{"formula": "L12 Pt3Fe", "observed": "Pt3Fe (disordered fcc, Fm-3m): saturation moment per atom 1 μB (disordered by cold working, low temperature)", "xc": "LDA", "remark": "not the ground state", "net magnetization [μB/atom]": 1.0}
{"formula": "CoAg", "sg": "P-6m2, hexagonal", "case": "(11-20) in-plane biaxial strain of -2%", "xc": "PBEsol", "net magnetization [μB/atom]": 0.8}
{"formula": "L12 Ni3Pt", "observed": "saturation moment per atom 0.38 μB (Cu3Au type (L1_2), ordered, annealed, ordered; extrapolated to 0 K)", "xc": "PBE", "net magnetization [μB/atom]": 0.6}
{"formula": "Ir2NiCu", "sg": "I4/mmm, tetragonal", "case": "constrained to the Co2NiCu lattice", "xc": "WC", "net magnetization [μB/atom]": 0.0}